Calculated properties

| compound | space group | case | functional | remark | substitution energy E$_{sub}$ [eV] |
|---|---|---|---|---|---|
| Ru$_{2}$NiAgAl$_{6}$ | C2, No. 5 | Zn-for-Al substitution (site 4 of 6), 1 in 18 | HSE06 | doubtful: it includes the strain energy of another functional's geometry | 0.83 |
| Hf$_{2}$TaS$_{4}$Se$_{2}$ | P3m1, No. 156 | Fe-for-Ta substitution, 1 in 4 | HSE06 | doubtful: it includes the strain energy of another functional's geometry | 2.23 |
| FeCo$_{2}$Ge$_{2}$ | Pmma, No. 51 | Au-for-Co substitution (11-fold site), 1 in 12 | PBEsol | doubtful: it relaxed to a cell whose proportions differ from the given one's by over 8% | 1.72 |
| Mg$_{2}$Cd$_{2}$ZnS$_{5}$ | Imm2, No. 44 | Cl-for-S substitution (site 5 of 5), 1 in 15 | r2SCAN | - | 1.32 |
| stibnite Sb$_{2}$S$_{3}$ | - | Be-for-Sb substitution (5-fold site), 1 in 16 | r2SCAN | doubtful: it includes the strain energy of another functional's geometry | 0.06 |
| Ge$_{9}$Si$_{5}$ | Cm, No. 8 | P-for-Si substitution (site 2 of 5), 1 in 15 | PBEsol | - | 0.50 |
| Sr2AuIn6 | P-3m1 | Sn substituting for In, 1 in 36 | PET-OMAD-S (machine-learned potential) | - | -0.10 |
| Pt$_{2}$NiAl$_{3}$ | R3m, No. 160 | Ga-for-Al substitution (site 1 of 3), 1 in 12 | PBEsol | - | 0.45 |
| AlSb | F-43m | Pb substituting for Al, 1 in 27 | LDA | doubtful: it includes the strain energy of another functional's geometry | 1.30 |
| beta-Mn$_{3}$Al$_{9}$Si | - | Cr-for-Mn substitution, 1 in 6 | r2SCAN+rVV10 | - | 0.54 |
| HfZr4TiN6 | P3m1 | Sn substituting for Zr (site 1 of 4), 1 in 16 | r2SCAN | - | 6.68 |
| K$_{2}$NaAg$_{3}$C$_{6}$N$_{6}$ | P$\bar{3}$1m, No. 162 | Si-for-C substitution, 1 in 12 | MACE-MPA-0+D3(BJ) (machine-learned potential) | - | 1.69 |
| SnGe$_{3}$ | P$\bar{1}$, No. 2 | Pb-for-Sn substitution (next to 2 Ge and 2 Sn), 1 in 8 | SevenNet-0 (machine-learned potential) | - | 0.37 |
| Ga$_{4}$Se$_{3}$S | Pmc2$_{1}$, No. 26 | As-for-Se substitution (site 3 of 3), 1 in 12 | HSE06+D3(BJ) | doubtful: it includes the strain energy of another functional's geometry | 2.03 |
| Pb$_{3}$O$_{4}$ | P4$_{2}$/mbc, No. 135 | P-for-O substitution (site 2 of 2), 1 in 16 | PBEsol | - | 3.97 |
| CuAlS2 | P-4m2 | O substituting for S, 1 in 32 | SevenNet-0 (machine-learned potential) | - | -1.55 |
| CaCo$_{4}$P$_{2}$ | P4$_{2}$/mnm, No. 136 | Y-for-Ca substitution, 1 in 4 | r2SCAN+SOC | doubtful: it includes the strain energy of another functional's geometry | -1.06 |
| SrHfCu$_{4}$Al$_{2}$ | P$\bar{6}$m2, No. 187 | Au-for-Cu substitution (7-fold site), 1 in 16 | r2SCAN-L | doubtful: it includes the strain energy of another functional's geometry | -0.66 |
| Zr4NbNi5Sn5 | R3m | Ge substituting for Sn (site 5 of 5), 1 in 15 | PET-MAD-S 1.6 (machine-learned potential) | - | -0.10 |
| NbSe$_{2}$ | P$\bar{6}$m2, No. 187 | Ir-for-Nb substitution (site 1 of 3), 1 in 12 | rev-vdW-DF2 | - | 1.76 |
| Zr$_{5}$Co$_{2}$Ga | I4/mcm, No. 140 | Li-for-Ga substitution, 1 in 4 | LDA | doubtful: it includes the strain energy of another functional's geometry | 2.24 |
| Ba$_{5}$Al$_{5}$Sn | P$\bar{6}$m2, No. 187 | Hg-for-Al substitution (4-fold site), 1 in 20 | r2SCAN | - | -0.22 |
| Y2Ni4GeSb3 | P-4m2 | Bi substituting for Sb (4-fold site), 1 in 12 | PET-MAD-S 1.6 (machine-learned potential) | - | 1.06 |
| Mg2ScNbO6 | R3 | Hf substituting for Nb, 1 in 4 | TM | doubtful: it includes the strain energy of another functional's geometry | 0.45 |
| Pt5Al | Cmmm | Ni substituting for Pt (site 1 of 3), 1 in 30 | PET-OMat-S (machine-learned potential) | - | -0.14 |
| BaPt$_{2}$Zn$_{4}$ | P4$_{2}$/mnm, No. 136 | Au-for-Pt substitution, 1 in 8 | LDA | doubtful: it includes the strain energy of another functional's geometry | 0.54 |
| MoPtNi$_{4}$ | F$\bar{4}$3m, No. 216 | Co-for-Ni substitution, 1 in 16 | LDA | doubtful: it includes the strain energy of another functional's geometry | 0.04 |
| Mg$_{2}$Cd$_{5}$STe$_{6}$ | Cm, No. 8 | Br-for-Te substitution (site 5 of 6), 1 in 12 | PBEsol | - | 0.28 |
| IrAg$_{2}$Zn$_{5}$ | C2/m, No. 12 | Pt-for-Ir substitution, 1 in 4 | r2SCAN | - | -0.58 |
| Rh$_{3}$Cu | I4/mmm, No. 139 | Li-for-Cu substitution, 1 in 8 | PBEsol | - | -0.36 |
| rock-salt ScSe | Fm$\bar{3}$m, No. 225 | Bi-for-Sc substitution, 1 in 16 | HSE06 | doubtful: it includes the strain energy of another functional's geometry | 5.60 |
| Rh$_{4}$GaAl$_{3}$ | P4/mmm, No. 123 | Ru-for-Rh substitution, 1 in 16 | PBEsol | - | 0.34 |